Simulation summary

transition-state theory on optB88-vdW//r2SCAN+rVV10 (no better than guessing on published processes) run on pair of bare Ru(0001) and, as its reference, amorphous HfO2 with 6.7 OH/nm², initial uptake of HfI4 after the inhibitor butylphosphonic acid (100 Pa; a layer with a one-molecule gap in each cell wherever it stays), 10 Pa precursor partial pressure (remark: r2SCAN+rVV10 missed its lab check on sticking probabilities; first steps on ideal surfaces, not a film's selectivity; one patch of a glass that a learned potential made; this approach missed its lab check on selectivity; uptake on HfO2 may be too high; uptake on Ru(0001) is rough) finished: base-10 logarithm of the uptake rate on Ru(0001) relative to HfO2 at 150 °C = -14.5, base-10 logarithm of the uptake rate on Ru(0001) relative to HfO2 at 250 °C = -12.6